Simulation summary

According to DFT-r2SCAN, YCo2 (P6/mmm) has a net magnetization of 0.00 Bohr magnetons per atom. Experiment gives YCo2 (amorphous) a saturation moment per atom of 1.07 μB (approximate, moment per Co atom).